Q: What does MACE-MPA-0+D3(BJ) (machine-learned potential) give for monoclinic ordered Si2.5Ge0.5N4 (Pm)?
A: The energy of mixing from Ge3N4 and Si3N4 in the P63/m structure is 8.735 meV/atom.